Simulation summary

With RPBE at r2SCAN's lattice, we obtain for P substituting for Si (PSi) in 4H-SiC (4H polytype, charge +1, C3v symmetry, atom: the defect's P, with 4 C as neighbours) a largest wavenumber from the one-atom partial Hessian (rest of the lattice frozen) of 513 cm^-1.

Calculations on the complex formed by P substituting for Si and Zr substituting for Si (PSi–ZrSi) in α-quartz SiO2 (P3_221, trigonal) (charge +1, C1 symmetry, atom: the defect's P, with 4 O as neighbours) with PBEsol at r2SCAN's lattice yield a largest wavenumber from the one-atom partial Hessian (rest of the lattice frozen) of 773 cm^-1.

With DFT (r2SCAN), we obtain for the complex formed by C substituting for Si and O substituting for N (CSi–ON) in beta-Si3N4 (P6_3/m, hexagonal) (charge -2, C1 symmetry, atom: the defect's O, with 2 Si as neighbours) a largest wavenumber from the one-atom partial Hessian (rest of the lattice frozen) of 1038 cm^-1, an Einstein wavenumber along the intermediate principal axis (all other atoms fixed) of 409 cm^-1 and a ν̃_E (softest axis, all other atoms fixed) of 306 cm^-1.

With DFT (r2SCAN), we obtain for the complex formed by Mg substituting for Zn and Si substituting for Ga (MgZn–SiGa) in Ga1 In1 O4 Zn1 (P2/m, monoclinic) (Ga and Zn ordered in rows, charge +1, C1 symmetry, atom: the defect's Si, with 4 O as neighbours) a largest wavenumber from the one-atom partial Hessian (rest of the lattice frozen) of 662 cm^-1, an Einstein wavenumber along the intermediate principal axis (all other atoms fixed) of 635 cm^-1 and a ν̃_E (softest axis, all other atoms fixed) of 528 cm^-1.

With PBEsol at r2SCAN's lattice, we obtain for C on O's site next to interstitial Cu in monoclinic HfO2 (P21/c) (charge 0, at a 4-fold site of O, C1 symmetry, atom: the defect's C, with 1 Cu, 4 Hf and 4 O as neighbours) a largest wavenumber from the one-atom partial Hessian (rest of the lattice frozen) of 767 cm^-1.

With DFT (r2SCAN), we obtain for the complex formed by a substitutional B dopant and interstitial F (B_Si–F_i) in diamond cubic Si (Fd-3m, cubic) (charge 0, C1 but nearly Cs symmetry, atom: the defect's B, with 4 Si as neighbours) a largest wavenumber from the one-atom partial Hessian (rest of the lattice frozen) of 622 cm^-1, an Einstein wavenumber along the intermediate principal axis (all other atoms fixed) of 569 cm^-1 and a ν̃_E (softest axis, all other atoms fixed) of 555 cm^-1.

Calculations on the complex formed by interstitial F and interstitial O (F_i–O_i) in zinc-blende SiGe (an ordered alloy, charge -1, Cs symmetry, atom: the defect's O, with 1 Si and 1 Ge as neighbours) with DFT (r2SCAN) (remark: the defect has a further local mode, which wasn't calculated) yield a largest wavenumber from the one-atom partial Hessian (rest of the lattice frozen) of 827 cm^-1, an Einstein wavenumber along the intermediate principal axis (all other atoms fixed) of 480 cm^-1 and a ν̃_E (softest axis, all other atoms fixed) of 159 cm^-1.

Calculations on the complex formed by La substituting for Al and interstitial H (La_Al–H_i) in corundum (Al2O3) (charge +1, C1 symmetry, atom: the defect's H, with 1 O as neighbours) with DFT (r2SCAN) yield a largest wavenumber from the one-atom partial Hessian (rest of the lattice frozen) of 3275 cm^-1, an Einstein wavenumber along the intermediate principal axis (all other atoms fixed) of 1185 cm^-1 and a ν̃_E (softest axis, all other atoms fixed) of 667 cm^-1.

With DFT (r2SCAN), we obtain for C on O's site next to interstitial H in monoclinic ZrO2 (P21/c) (charge +1, at a 3-fold site of O, C1 symmetry, atom: the defect's C, with 1 H, 1 O and 3 Zr as neighbours) a largest wavenumber from the one-atom partial Hessian (rest of the lattice frozen) of 968 cm^-1, an Einstein wavenumber along the intermediate principal axis (all other atoms fixed) of 750 cm^-1 and a ν̃_E (softest axis, all other atoms fixed) of 492 cm^-1.

With DFT (r2SCAN), we obtain for S on N's site next to interstitial N in wurtzite GaN (P63mc) (charge 0, Cs symmetry, atom: the defect's S, with 1 N and 3 Ga as neighbours) a largest wavenumber from the one-atom partial Hessian (rest of the lattice frozen) of 571 cm^-1, an Einstein wavenumber along the intermediate principal axis (all other atoms fixed) of 498 cm^-1 and a ν̃_E (softest axis, all other atoms fixed) of 146 cm^-1.

With DFT (r2SCAN), we obtain for the complex formed by O substituting for As and interstitial H (O_As–H_i) in B3 AlAs (charge 0, Cs symmetry, atom: the defect's O, with 3 Al and 1 H as neighbours) (remark: further local modes may be missing) a largest wavenumber from the one-atom partial Hessian (rest of the lattice frozen) of 492 cm^-1, an Einstein wavenumber along the intermediate principal axis (all other atoms fixed) of 425 cm^-1 and a ν̃_E (softest axis, all other atoms fixed) of 308 cm^-1.

With DFT (r2SCAN), we obtain for B on C's site next to Ge on C's site in C (Fd-3m) (charge +1, C3v symmetry, atom: the defect's B, with 3 C and 1 Ge as neighbours) a largest wavenumber from the one-atom partial Hessian (rest of the lattice frozen) of 1033 cm^-1, an Einstein wavenumber along the intermediate principal axis (all other atoms fixed) of 1026 cm^-1 and a ν̃_E (softest axis, all other atoms fixed) of 829 cm^-1.